crystal  method  BE of CO [kJ/mol]  BE of CO2 [kJ/mol]  theoretical density [g/cc]  limiting pore aperture [Å]
extra-framework Cu at the B site of FER zeolite containing 0 Ge  Ours   (PBE-D3)  171  40.9  1.96  3.3